Simulation summary

According to r²SCAN, Fe$_{2}$PtMn$_{3}$Ni$_{2}$ [R3m, no. 160] (remark: doubtful) has an atomic volume of 13.2 Å³ per atom. According to r2SCAN+rVV10, Ba$_{6}$Bi$_{3}$S$_{2}$ [I4/mmm, no. 139] has an E$_{f}$ of -1.49 eV per atom. At the GGA-PBEsol level, LuIrAl [P$\bar{6}$2m, no. 189] shows a lowest zone-center optical phonon frequency (negative if imaginary) of 78.57 cm-1. At the HSE06+D3 level, rhombohedral selenium [R$\bar{3}$, no. 148] (at 4.5 GPa) (remark: doubtful: two programs disagree under rev-vdW-DF2) shows a cell parameter a of 10.84 Å, a mean nearest-neighbor separation of 2.349 Å, a shortest Se–X distance (X in the first shell) of 2.349 Å and a maximum distance from Se to its first-shell neighbors of 2.349 Å. In the lab, Se (rhombohedral, R-3) at ambient pressure shows a = 11.36, c = 4.43 Å. At the PET-MAD-S 1.6 (machine-learned potential) level, BeZn$_{4}$Te$_{5}$ [I$\bar{4}$, no. 82] shows an atomic volume of 27.3 Å³ per atom. At the HSE06 level, Cd$_{4}$Hg$_{2}$SeTe$_{5}$ [Cm, no. 8] shows an atomic volume of 34.3 Å³ per atom. According to r²SCAN, Sn$_{6}$Se$_{5}$ [C2/m, no. 12] has an atomic volume of 27.5 Å³ per atom. According to GGA-PBEsol, Al2Ga2N3As [P3m1] has an atomic volume of 13.4 Å³ per atom. According to MACE-MPA-0 (machine-learned potential), RuCo$_{2}$Si$_{4}$ [R$\bar{3}$m, no. 166] has a lowest zone-center optical phonon frequency (negative if imaginary) of 109.3 cm-1. According to GGA-PBEsol, NbPt$_{3}$ [I4/mmm, no. 139] (biaxial ε$_{∥}$ = +1.2%, (001) plane) has a calculated band gap E$_{g}$ of 0.00 eV. At the r²SCAN level, Pd$_{3}$Se$_{4}$ [Fd$\bar{3}$m, no. 227] (cell parameters taken from Mn$_{3}$Se$_{4}$) shows a bulk elastic modulus of 73 GPa. At the GGA-PBEsol level, AgNaIn2Te4 [I-42m] (remark: doubtful: the gap is so narrow that the bands may be inverted) shows a hole effective mass (harmonic mean over directions) of 0.141 m₀.